Crystal, Symmetry, Case, Method, Remark, Result
Sr₂CN₂ClBr, "Cm, #8", "S replacing Cl, 1 in 6", r²SCAN, -, net spin moment of the cell 1 μB
CdZn₂SSe₂, "Cm, #8", -, GGA-PBEsol, -, shear modulus (Hill average) 24.65 GPa; Young's modulus (Hill average) 65.49 GPa; Poisson's ratio (Hill average) 0.329; longitudinal speed of sound in a polycrystal 4.301 km/s; transverse speed of sound in a polycrystal 2.173 km/s; elastic Debye temperature 255.2 K
PtAuAgZn, "P4mm, #99", -, PET-MAD-S 1.6 (machine-learned potential), -, shear modulus (Hill average) 37.73 GPa; Young's modulus (Hill average) 102.8 GPa; elastic constant C11 183.5 GPa; elastic constant C12 88.07 GPa; elastic constant C13 108.7 GPa; elastic constant C33 145.9 GPa
Ta₃W₄Mo₂(0001) surface, "P3̄m1, #164", 16.5 Å film, r²SCAN, -, density of states within about 0.2 eV of the Fermi level 0.642 states/eV per atom
SrRuGa, -, "thin film exposing the (101) face, about 8 Å thick (on the ordered crystal's own axes), with Ge for the outermost Ga", HSE, doubtful: this k-mesh is coarse for a metal, work function 3.52 eV
Ta4Nb5, P-3m1, "(10-10) surface, 4.0 Å film", HSE, -, calculated band gap 0.00 eV
blue gold (AuIn₂), -, "As replacing Au, 1 in 8", HSE, doubtful, substitution energy 1.00 eV
CoIn8, P-62m, "(10-10) surface, 6.7 Å film", GGA-PBEsol, -, surface energy 0.56 J/m²
MnNiN2, I-42d, "(110) surface, 7.5 Å film", HSE, -, work function 5.11 eV
TiFeSi, "P6̄2m, #189", -, GGA-PBEsol, -, largest spin moment on one atom 0.871 μB
BaCuAs, "I4₁md, #109", -, MACE-MPA-0 (machine-learned potential), -, volume 25.7 Å³ per atom
MgCd5Te6, P2, "neutral Mg interstitial, 24-atom cell", DSH, doubtful, net spin moment of the cell 0.000 μB